First-principles data

O₈Si₂SnZr [I4̄m2, No. 119] by DFT (PBE) -> hole effective mass (harmonic mean over directions) 2.389 mₑ
As₂BaCoMn [I4̄m2, No. 119] by DFT (PBE) (remark: doubtful) -> formation energy per atom -0.60 eV/atom
TaVO5 [P21/m], sheet, 1 layer by DFT (PBEsol) -> calculated E_gap 1.93 eV
Ga3Al2As5 [Imm2], (100) surface, 8.1 Å film by DFT-LDA (remark: doubtful: it includes the strain energy of another functional's geometry) -> surface energy σ 0.86 J/m^2
eta-AuSn₄ [Ccce, No. 68], (001) facet, slab thickness = 6.6 Å by DFT (PBE) -> mean nearest-neighbor separation 2.743 Å, separation of the film's two opposite outermost atomic planes 4.792 Å, minimum distance between any two atoms 2.727 Å
SrCa2La [P4/mmm] by DFT (PBEsol) -> volume 40.9 A^3/atom
HfO₂ [Pca2₁, No. 29] by HSEsol -> calculated E_gap 5.97 eV; vs experimental value: HfO2 (phase not stated): band gap 5.8 eV (approximate value)
Ge₂STe [Cm, No. 8], (010) facet, slab thickness = 11.9 Å by TPSS -> calculated minimum vertical band gap 0.856 eV
N₆NbTa₅ [P6̄, No. 174] by DFT (PBEsol) -> lattice parameter along the a axis 5.182 Å, unit-cell parameter c 5.790 Å
Mo₃Si₈W [Immm, No. 71], (010) facet, slab thickness = 3.9 Å by DFT (PBEsol) -> work function 4.51 eV
WMoSe4 [P-6m2] by LDA+SOC -> bulk modulus K 54 GPa
spinel Co₂FeO₄ by DFT (PBEsol) -> volume 9.3 A^3/atom